{"formula": "MgBi2O6", "sg": "P42/mnm", "case": "+3% uniaxial strain along [001]", "xc": "optB88-vdW", "volume [Å³/atom]": 14}
{"formula": "CaZnSn", "sg": "F-43m", "xc": "HSE06 hybrid DFT", "formation energy [eV/atom]": -0.5}